Simulation summary

r2SCAN meta-GGA run on LiAgNiTe2 (space group No. 12) (remark: doubtful: it includes the strain energy of another functional's geometry) finished: enthalpy of formation = -0.07 eV atom⁻¹